optB88-vdW predicts that Ga_{Pt} in cubic PtZn7 (space group Fm-3m, No. 225) (1-in-4 replacement) has a DOS within ~0.4 eV of E_F of 0.300 states/eV per atom.